* tetragonal MgCuSi4O10 [P4/ncc, No. 130]: DFT-r2SCAN shortest Si–O bond length 1.60 Å, shortest Cu–O bond length 1.95 Å, shortest Mg–O bond length 2.13 Å
* monoclinic SnPbRb2Cl6 [P2_1/c, No. 14]: r2SCAN+rVV10 occupied Sn 5s band center relative to the valence band maximum -5.14 eV, Sn 5p orbital occupancy per atom 1.3, Cl 3p orbital occupancy per atom 5.6, occupied Cl 3p band center relative to the valence band maximum -3.17 eV
* monoclinic V2MnAgO7 [C2, No. 5]: r2SCAN+U saturation magnetic polarisation Js 0.33 T
* La3MgAg2 [P4/mmm]: DFT-r2SCAN interband ε2 at 3 eV 8.5, interband ε2 at 5 eV 3.9
* trigonal RuScLaO6 [P312, No. 149]: DFT-r2SCAN formation energy from the elements -2.51 eV per atom
* orthorhombic Fe5Si [Cmmm, No. 65]: DFT-r2SCAN average QTAIM charge of Fe 0.05 e, average QTAIM charge of Si -0.27 e
* Ba4RhIr2O10 [Cmc21]: DFT-r2SCAN O 2p orbital occupancy per atom 5.0, occupied O 2p band center relative to the valence band maximum -3.60 eV
* monoclinic CoFeSb4 [P2/m, No. 10]: DFT-r2SCAN Fe 3d orbital occupancy per atom 7.1, DOS-weighted average of E − EF over occupied Fe 3d states -1.64 eV, Co 3d orbital occupancy per atom 8.0, DOS-weighted average of E − EF over occupied Co 3d states -2.05 eV, Sb 5s orbital occupancy per atom 1.7, DOS-weighted average of E − EF over occupied Sb 5s states -9.38 eV